Simulation summary

crystal  space group  system  method  remark  substitution energy [eV]
ScSbTe  I4/mmm  Br substituting for Te, 1 in 10  MS1  doubtful  -0.60